Calculated properties

1. orthorhombic SnCu<sub>3</sub>(100) (space group Pmmn, #59), t<sub>film</sub> = 8.7 Å: r2SCAN work function Φ 4.66 eV
2. NbP (space group I41md), (110) surface, 8.2 Å film: PBEsol valence band maximum below the vacuum level 4.01 eV
3. tetragonal BiIn<sub>4</sub>P<sub>3</sub> (space group I4mm, #107): PBE (remark: doubtful) average DOS within approximately ±0.4 eV of the Fermi level 0.319 states/eV per atom
4. rhombohedral ordered Cd<sub>0.5</sub>Zn<sub>0.5</sub>S(11-20) (space group R3m, #160), t<sub>film</sub> = 6.0 Å: PBEsol+D3(BJ) conduction band minimum below the vacuum level 4.04 eV
5. Al<sub>3</sub>Ru<sub>2</sub>, film, in (001) orientation,, ~7 Å thick, outermost Al replaced by Cu: PW91 work function Φ 4.74 eV
6. tetragonal ZrHfSr<sub>2</sub>O<sub>6</sub> (space group I4/m, #87): LDA (remark: doubtful: it includes the strain energy of another functional's geometry) enthalpy of formation -3.85 eV/atom
7. CaMg2Bi2 (space group P-3m1): HSE06@PBE theoretical band gap 1.17 eV
8. tetragonal Sn<sub>2</sub>Au<sub>4</sub>K (space group I4/mcm, #140), v<sub>Sn</sub> (q = 0) defect, periodic cell with 28 atoms: PBE average DOS within approximately ±0.4 eV of the Fermi level 0.340 states/eV per atom
9. cubic BiLiMg(110) (space group F-43m, #216), t<sub>film</sub> = 11.6 Å: PBE (remark: doubtful: the cells may differ in a second way, such as a distortion that only some of them made, so their differences needn't come from the stated change) γ<sub>surf</sub> 0.04 J m-2
10. hexagonal NbNaSeS(11-20) (space group P-6m2, #187), t<sub>film</sub> = 6.8 Å: PBE conduction band minimum below the vacuum level 3.03 eV
11. orthorhombic PdPtFe<sub>2</sub>(110) (space group Pmmm, #47), t<sub>film</sub> = 6.5 Å: LDA average DOS within approximately ±0.2 eV of the Fermi level 0.947 states/eV per atom, maximum local spin moment 2.901 μ_B
12. NbSSe (space group P63mc), sheet, 3 layers: PBE+D3(BJ) energy of cleavage 0.56 J m-2